At the rev-vdW-DF2 level, WO(C2H4)Cl3 on W(110) (remark: a bond is so stretched that an adsorbate may be little more than its pieces; some starts fell apart, so it may be short-lived) shows a shortest bond from adsorbate W to surface W of 2.52 Å, a nearest surface W distance from adsorbate C of 2.28 Å, a nearest surface W distance from adsorbate H of 2.05 Å, a nearest surface W distance from adsorbate Cl of 2.46 Å, a nearest surface W distance from adsorbate O of 2.07 Å and a W–C bond length in the adsorbate of 2.21 Å.